Simulation summary

We ran r2SCAN meta-GGA on GaAl3As2P2 (Pm, no. 6) and found that its elastic Debye temperature θ_D is 448.0 K.

When Y4Au4SiGe3 (Cm, no. 8) is calculated with r2SCAN meta-GGA, the modulus of rigidity (Hill average) is 46.51 GPa, the E_Hill is 120.4 GPa, the YAuSi–YAuGe mixing energy (P63mc endmembers as reference) is 3.501 meV atom⁻¹, the Poisson's ratio ν_H in the Hill approximation is 0.294, the aggregate compressional wave velocity V_P is 4.157 km s⁻¹ and the transverse wave speed c_T in a polycrystalline solid is 2.244 km s⁻¹.

We ran DFT (PBEsol) on Nb2PdSi2 (100) (P4/mbm, no. 127) (9.6 Å film) and found that its surface formation energy is 2.61 J m⁻².

We ran r2SCAN meta-GGA on barium digermanide (BaGe2) (P4332, no. 212) and found that its ΔE_f is -0.58 eV atom⁻¹.